r2SCAN+U predicts that Mg3Ni3MnO8 (C2/m) has a net magnetic moment μ of 0.07 μB per atom.
HSE06 gives Ca₂₃PbGe₄O₃₂ (Cmmm) a calculated VBM–CBM gap of 2.72 eV.
r2SCAN predicts that silver tetracyanoaurate(III) (AgAu(CN)₄) (P2/c) has a density of 3.46 g/cm3, an energy relative to competing phases of 586 meV/atom and a cohesive energy of the solid of 5.03 eV per atom.
r2SCAN predicts that La₅Sb₄Te (Immm) has a density of 6.20 g/cm3, an energy relative to competing phases of 3 meV/atom, a cohesive energy of the solid of 4.84 eV per atom and a density of states at the Fermi level of 0.27 per eV per atom.
the study of adsorption in HSE06 (starting from r2SCAN's structures) predicts that the (100) surface of titanium indium antimonide Ti₅In₂Sb (I4/mcm) has a HSE06 adsorption energy of H of -0.687 eV.
r2SCAN gives the (111) surface of scandium cobalt iridium boride Sc₂CoIr₅B₂ (P4/mbm) (without spin polarization) an E_surf of 2.40 J/m².
HSE06 predicts that the magnesium mercury sulfide Mg₃HgS₄ (P4̄3m) has a calculated VBM–CBM gap of 2.98 eV.
HSE06 gives Hf₃GeO₈ (I4̄2m) a calculated VBM–CBM gap of 6.39 eV.
r2SCAN gives the (101̄3) surface of La-Mg-Cu compound LaMgCu₂ (P6₃/mmc) (remark: perhaps lowered by a distortion) an E_surf of 1.01 J/m².
r2SCAN+rVV10 gives the chromium vanadium selenide CrVSe₃ (R3̄) a net magnetic moment μ of 0.40 μB per atom.
r2SCAN predicts that the (100) surface of scandium tin oxide Sc₃SnO (P4/mbm) has a work function of 2.68 eV.
HSE06 gives the indium aluminum phosphide In₂AlP₃ (Cc) (carriers: holes) a minimum effective mass of holes over all directions at the HSE06 level of 0.57 m0, a HSE06 hole effective mass along the heaviest direction of 0.64 m0, an assured m*_DOS,h (HSE06) of 0.88 m0, a valence-band Nv*K* at the HSE06 level of 1.7, an assured p-type complexity factor at the HSE06 level of 1.7 and a HSE06 minimum direct VB1–VB2 splitting near the VBM of 0.02 eV.
r2SCAN+U+rVV10, without spin-orbit coupling, at 300 K gives orthorhombic bismuth iron oxide an electron DOS mass of 1.95 m0 and a DOS effective mass md* for holes of 4.12 m0.
r2SCAN+rVV10 gives the silver magnesium aluminum telluride AgMg₂AlTe₄ (I4̄2m) an ionisation energy of a hydrogen-like donor of 38.6 meV, an orbit radius of a donor electron in the hydrogenic model of 23.0 Å and an effective static dielectric constant seen by a point charge of 8.1.
r2SCAN predicts that the W-Ru-Ga compound WRu₆Ga₅ (Cmmm) has a net magnetic moment μ of 0.00 μB per atom.
r2SCAN predicts that the (100) surface of lanthanum arsenide La₃As₄ (I4̄3d) (remark: perhaps lowered by a distortion) has an E_surf of 0.46 J/m².
r2SCAN predicts that MgBe2P2 (P-3m1) has a net magnetic moment μ of 0.00 μB per atom.
G0W0 from r2SCAN gives Ta₃TeI₃Br₄ (P3m1) a calculated QP gap at the G0W0 level of 1.45 eV.
HSE06 predicts that the gold tin selenide Au₂SnSe₃ (Cc) has a calculated smallest valence-to-conduction band separation at the same k-point of 1.57 eV and a calculated band gap including spin-orbit coupling of 1.39 eV.
r2SCAN predicts that the (101̄3) surface of gadolinium hafnium nitride GdHf₂N₃ (P3̄m1) has a work function of 2.65 eV.
r2SCAN gives MgSb₄O₈ (P1̄) a calculated VBM–CBM gap of 2.05 eV.
r2SCAN predicts that PbCd₇Zn₈Se₈S₈ (P1) has a net magnetic moment μ of 0.00 μB per atom.
r2SCAN predicts that the La-Pt-Ag compound La₆PtAg₅ (Cmmm) has a density of 8.00 g/cm3, an energy relative to competing phases of 24 meV/atom, a cohesive energy of the solid of 4.05 eV per atom and a density of states at the Fermi level of 0.78 per eV per atom.
HSE06 gives Ca5Ge2N6 (C2/c) a formation energy per atom of -0.76 eV per atom.